Calculated properties

r²SCAN+rVV10 predicts that monoclinic Cu2GeSe2S (space group #9) has a Wulff-averaged surface energy of 0.54 J/m2, a Wulff area fraction of the main facet family of 20 %, a flatness of the equilibrium crystal shape of 1.06, an elongation of the Wulff polyhedron of 1.06, a sphericity Ψ of the equilibrium particle shape of 0.93 and a formation energy of a 5-nanometer particle of -0.222 eV/atom. r2SCAN predicts that monoclinic CaAs2P (space group #12) has a Wulff-averaged surface energy of 0.55 J/m2, a Wulff area fraction of the main facet family of 40 %, a flatness of the equilibrium crystal shape of 1.43, an elongation of the Wulff polyhedron of 1.11, a sphericity Ψ of the equilibrium particle shape of 0.87 and a formation energy of a 5-nanometer particle of -0.589 eV/atom. r²SCAN+rVV10 predicts that Ag2HgGeTe4 (space group I-42m) (remark: with most of the surface rearranged) has a Wulff-averaged surface energy of 0.364 J/m2, a Wulff area fraction of the main facet family of 36 %, a flatness of the equilibrium crystal shape of 1.07, an elongation of the Wulff polyhedron of 1, a sphericity Ψ of the equilibrium particle shape of 0.95 and a formation energy of a 5-nanometer particle of 0.007 eV/atom. r²SCAN+rVV10 gives Ba3ZnGe2 (space group Pnma) a Wulff-averaged surface energy of 0.57 J/m2, a Wulff area fraction of the main facet family of 45 %, a flatness of the equilibrium crystal shape of 1.09, an elongation of the Wulff polyhedron of 1.18, a sphericity Ψ of the equilibrium particle shape of 0.92 and a formation energy of a 5-nanometer particle of -0.423 eV/atom. r²SCAN+rVV10 predicts that tetragonal SrMg4Ag2 (space group #136) has a Wulff-averaged surface energy of 0.895 J/m2, a flatness of the equilibrium crystal shape of 1, an elongation of the Wulff polyhedron of 1.02, a sphericity Ψ of the equilibrium particle shape of 0.96 and a formation energy of a 5-nanometer particle of -0.020 eV/atom. r²SCAN+rVV10 gives β-GaAlO3 (remark: with most of the surface rearranged) a Wulff-averaged surface energy of 1.24 J/m2, a Wulff area fraction of the main facet family of 49 %, a flatness of the equilibrium crystal shape of 1.23, an elongation of the Wulff polyhedron of 1.14, a sphericity Ψ of the equilibrium particle shape of 0.83 and a formation energy of a 5-nanometer particle of -2.643 eV/atom. r²SCAN+rVV10 gives hexagonal Ag7Sn (space group #187) a Wulff-averaged surface energy of 1.097 J/m2, a Wulff area fraction of the main facet family of 35 %, a flatness of the equilibrium crystal shape of 1, an elongation of the Wulff polyhedron of 1.05, a sphericity Ψ of the equilibrium particle shape of 0.95 and a formation energy of a 5-nanometer particle of 0.153 eV/atom. r²SCAN+rVV10 predicts that tetragonal TaGa (space group #123) has a Wulff-averaged surface energy of 1.893 J/m2, a flatness of the equilibrium crystal shape of 1, an elongation of the Wulff polyhedron of 1.11, a sphericity Ψ of the equilibrium particle shape of 0.91 and a formation energy of a 5-nanometer particle of 0.082 eV/atom. r2SCAN predicts that tetragonal Hf2Zn3Al3 (space group #99) has a Wulff-averaged surface energy of 1.82 J/m2, a Wulff area fraction of the main facet family of 31 %, a flatness of the equilibrium crystal shape of 1.052, an elongation of the Wulff polyhedron of 1, a sphericity Ψ of the equilibrium particle shape of 0.96 and a formation energy of a 5-nanometer particle of -0.161 eV/atom. r²SCAN+rVV10 gives orthorhombic Ba3Au3Zn (space group #63) a Wulff-averaged surface energy of 0.64 J/m2, a Wulff area fraction of the main facet family of 17 %, a flatness of the equilibrium crystal shape of 1.04, an elongation of the Wulff polyhedron of 1.09, a sphericity Ψ of the equilibrium particle shape of 0.96 and a formation energy of a 5-nanometer particle of -0.477 eV/atom. PBEsol gives Bi2Ga4O9 (space group Pbam) a Wulff-averaged surface energy of 0.822 J/m2, a Wulff area fraction of the main facet family of 29 %, a flatness of the equilibrium crystal shape of 1.07, an elongation of the Wulff polyhedron of 1.15, a sphericity Ψ of the equilibrium particle shape of 0.89 and a formation energy of a 5-nanometer particle of -1.626 eV/atom. r²SCAN+rVV10 predicts that orthorhombic CuMnInSe3 (space group #20) has a Wulff-averaged surface energy of 0.60 J/m2, a Wulff area fraction of the main facet family of 35 %, a flatness of the equilibrium crystal shape of 1.07, an elongation of the Wulff polyhedron of 1.05, a sphericity Ψ of the equilibrium particle shape of 0.91 and a formation energy of a 5-nanometer particle of -0.537 eV/atom. r2SCAN predicts that trigonal TaGeSi (space group #153) has a Wulff-averaged surface energy of 1.82 J/m2, a flatness of the equilibrium crystal shape of 1, an elongation of the Wulff polyhedron of 1.1, a sphericity Ψ of the equilibrium particle shape of 0.97 and a formation energy of a 5-nanometer particle of -0.088 eV/atom. r²SCAN+rVV10 predicts that monoclinic La2Ni2I (space group #12) has a Wulff-averaged surface energy of 0.81 J/m2, a Wulff area fraction of the main facet family of 33 %, a flatness of the equilibrium crystal shape of 1.837, an elongation of the Wulff polyhedron of 1.02, a sphericity Ψ of the equilibrium particle shape of 0.88 and a formation energy of a 5-nanometer particle of -0.593 eV/atom. r²SCAN+rVV10 predicts that tetragonal AcHgBi2 (space group #129) has a Wulff-averaged surface energy of 0.59 J/m2, a Wulff area fraction of the main facet family of 35 %, a flatness of the equilibrium crystal shape of 1, an elongation of the Wulff polyhedron of 1.13, a sphericity Ψ of the equilibrium particle shape of 0.95 and a formation energy of a 5-nanometer particle of -0.490 eV/atom. r²SCAN+rVV10 gives tetragonal Sr2CuAl7 (space group #99) a Wulff-averaged surface energy of 1.14 J/m2, a Wulff area fraction of the main facet family of 36 %, a flatness of the equilibrium crystal shape of 1, an elongation of the Wulff polyhedron of 1.09, a sphericity Ψ of the equilibrium particle shape of 0.96 and a formation energy of a 5-nanometer particle of -0.101 eV/atom. r2SCAN gives Zr2ZnN (space group P63/mmc) (remark: with most of the surface rearranged) a Wulff-averaged surface energy of 1.61 J/m2, a Wulff area fraction of the main facet family of 33 %, a flatness of the equilibrium crystal shape of 1, an elongation of the Wulff polyhedron of 1.25, a sphericity Ψ of the equilibrium particle shape of 0.94 and a formation energy of a 5-nanometer particle of -0.855 eV/atom. r²SCAN+rVV10 predicts that orthorhombic Ag2InTe3 (space group #44) (face: (1 0 0)) (remark: with most of the surface rearranged) has a Wulff-averaged surface energy of 0.38 J/m2, a flatness of the equilibrium crystal shape of 1.07, an elongation of the Wulff polyhedron of 1.06, a sphericity Ψ of the equilibrium particle shape of 0.95, a formation energy of a 5-nanometer particle of -0.083 eV/atom and an area fraction of {100} facets in the Wulff shape of 0.0 %. r2SCAN predicts that orthorhombic MgAl2SiN4 (space group #31) has a Wulff-averaged surface energy of 2.434 J/m2, a Wulff area fraction of the main facet family of 34 %, a flatness of the equilibrium crystal shape of 1.11 and a formation energy of a 5-nanometer particle of -1.285 eV/atom. PBEsol gives orthorhombic V5Ge (space group #65) a Wulff-averaged surface energy of 2.506 J/m2, a Wulff area fraction of the main facet family of 36 %, a flatness of the equilibrium crystal shape of 1.06, an elongation of the Wulff polyhedron of 1.06, a sphericity Ψ of the equilibrium particle shape of 0.94 and a formation energy of a 5-nanometer particle of 0.054 eV/atom. r2SCAN gives rhombohedral Ti2Ta2C3 (space group #166) a Wulff-averaged surface energy of 2.22 J/m2, a Wulff area fraction of the main facet family of 91.7 %, a flatness of the equilibrium crystal shape of 1, an elongation of the Wulff polyhedron of 1.06, a sphericity Ψ of the equilibrium particle shape of 0.82 and a formation energy of a 5-nanometer particle of -0.653 eV/atom. r2SCAN gives tetragonal SrAu2F8 (space group #97) a Wulff-averaged surface energy of 0.258 J/m2, a Wulff area fraction of the main facet family of 82 %, a flatness of the equilibrium crystal shape of 1, an elongation of the Wulff polyhedron of 1.18, a sphericity Ψ of the equilibrium particle shape of 0.89 and a formation energy of a 5-nanometer particle of -2.042 eV/atom. r2SCAN predicts that Nb3Be3B (space group Fd-3m) has a Wulff-averaged surface energy of 2.30 J/m2, a Wulff area fraction of the main facet family of 39 %, a flatness of the equilibrium crystal shape of 1, an elongation of the Wulff polyhedron of 1, a sphericity Ψ of the equilibrium particle shape of 0.97 and a formation energy of a 5-nanometer particle of 0.070 eV/atom. r2SCAN gives CrIr3 (space group P63/mmc) a Wulff-averaged surface energy of 2.82 J/m2, a Wulff area fraction of the main facet family of 43 %, a flatness of the equilibrium crystal shape of 1.05, an elongation of the Wulff polyhedron of 1, a sphericity Ψ of the equilibrium particle shape of 0.96 and a formation energy of a 5-nanometer particle of 0.094 eV/atom.